We ran r²SCAN on Ir9 Zn1 Zr2 (#123) and found that its ΔHf is -0.51 eV/atom.